Simulation summary

GGA-PBE run on ordered Li₂AuSi₀.₅Sn₀.₅ [R3m] finished: density of states within about 0.4 eV of the Fermi level = 0.246 states/eV per atom
SevenNet-0 (machine-learned potential) run on ordered AlAs₀.₅Sb₀.₅ [R3m], (11-20) face, 10.5 Å thick film finished: surface energy = 0.46 J/m²
DFT-LDA run on Ga₅Al₂Sb₇ [Imm2] finished: computed widest gap near the Fermi level = 0.204 eV, computed gap between filled and empty levels = 0.204 eV
GGA-PBE run on LaB6 [Pm-3m], Y substituting for La, 1 in 8 finished: density of states within about 0.4 eV of the Fermi level = 0.119 states/eV per atom
GGA-PBEsol run on FeBC [P6₃mc], (10-10) face, 7.1 Å thick film (remark: doubtful: the cells may differ in a second way, such as a distortion that only some of them made, so their differences needn't come from the stated change) finished: density of states within about 0.2 eV of the Fermi level = 0.575 states/eV per atom, spin polarisation near the Fermi level = -47.03 %, largest spin moment on one atom = 2.552 μB
GGA-PBE run on TlBiSSe [C2/m] finished: volume = 29.1 Å³ per atom
DFT-LDA run on beta-Si₃N₄ [P6₃/m], (0001) face, 7.3 Å thick film finished: electron affinity = 4.36 eV; vs measured: Si3N4 (amorphous): electron affinity = 2.1 eV
GGA-PBE run on TiCu, (001) film, t ≈ 12 Å, outermost Ti atoms replaced with Ni finished: mean distance to the nearest neighbour = 2.476 Å, height between the outermost atoms = 9.437 Å, distance from a replaced site to the nearest atom of the rest of the film = 2.397 Å